Computed values

CuAl7 (Fm-3m)
functional: DFT-r2SCAN
field gradient Vzz (Cu): 0.00 ×10²¹ V/m²

BaEuH2I2 (P4mm)
functional: r²SCAN+rVV10
field gradient Vzz (Ba): 4.36 ×10²¹ V/m²
field gradient's asymmetry (Ba): 0.00
quadrupole coupling size (Ba): 24.9 MHz
highest NQR line (Ba): 12.4 MHz
field gradient Vzz (Eu): 7.60 ×10²¹ V/m²
field gradient's asymmetry (Eu): 0.00

V4AlC2P (P-6m2)
functional: DFT-r2SCAN
field gradient Vzz (Al): -3.65 ×10²¹ V/m²
field gradient's asymmetry (Al): 0.00
quadrupole coupling size (Al): 12.9 MHz
highest NQR line (Al): 3.88 MHz
field gradient Vzz (C): 0.18 ×10²¹ V/m²
field gradient's asymmetry (C): 0.00

BaReN3 (C2/c)
functional: DFT-r2SCAN
field gradient Vzz (Re): 11.2 ×10²¹ V/m²
field gradient's asymmetry (Re): 0.57
quadrupole coupling size (Re): 528 MHz
highest NQR line (Re): 150 MHz